## monoclinic Ge$_4$SSe$_3$ (Pm), +2% axial strain along [100] at fixed cross-section
rev-vdW-DF2 results
strain energy: 0.942 meV atom⁻¹
σ$_{uniaxial}$ (tensile > 0): 0.691 GPa

## orthorhombic NiCo$_2$Ti$_3$Si$_3$ (Amm2), under uniaxial strain of -1.5% in the [100] direction
PET-OMat-S (machine-learned potential) results
strain energy: 1.287 meV atom⁻¹
σ$_{uniaxial}$ (tensile > 0): -2.083 GPa

## 8H-silicon carbide (P6$_3$mc), under uniaxial strain of +1.5% in the [11$\bar{2}$0] direction
Tersoff (force field) results
strain energy: 3.231 meV atom⁻¹
σ$_{uniaxial}$ (tensile > 0): 6.649 GPa

## carbon, ultrathin sheet, uniaxial ε = -3% along the shortest lattice translation
DFT-LDA results
strain energy: 27.06 meV atom⁻¹
uniaxial membrane stress (negative in compression): -11.29 N/m

## monoclinic CdZnBe$_2$O$_4$ (Pm), -1.5% axial strain along [100] at fixed cross-section
DFT (PBEsol) results
strain energy: 1.868 meV atom⁻¹
σ$_{uniaxial}$ (tensile > 0): -3.557 GPa

## Sc5Al3N8 (R-3m), -3% uniaxial strain along [1-100]
DFT (r2SCAN) results
strain energy: 12.48 meV atom⁻¹
σ$_{uniaxial}$ (tensile > 0): -13.05 GPa

## tetragonal Ti$_2$PbSrO$_6$ (P4/mmm), (001) biaxial strain, ε = +1.5%
DFT (PBE) results
strain energy: 5.080 meV atom⁻¹
average in-plane stress (tensile positive): 4.529 GPa

## t-tellurium, under uniaxial strain of -0.8% in the [1$\bar{1}$00] direction
revPBE results
strain energy: 0.213 meV atom⁻¹
σ$_{uniaxial}$ (tensile > 0): -0.173 GPa